Computed values

Crystal & Symmetry & Functional & Atomic volume [Å³ per atom] \\
\hline
cubic CaMgZnGa & F-43m & r²SCAN & 20.6 \\
hexagonal Pd3Zn3Al2 & P-62m & r²SCAN & 14.6 \\
orthorhombic HfGaSi & Cmcm & r²SCAN & 16.9 \\
monoclinic SrPdO(AsO4) & C2/c & r²SCAN & 14.1 \\
monoclinic Mg2PtGa2 & C2/m & r²SCAN & 18.3 \\
triclinic Ca5TiSn4(BO3)10 & P-1 & r²SCAN & 10.9 \\
monoclinic Ba4PaN4 & C2/m & r2SCAN+rVV10 & 25.6 \\
trigonal Na3H2Cl & P-3m1 & r²SCAN & 17.0 \\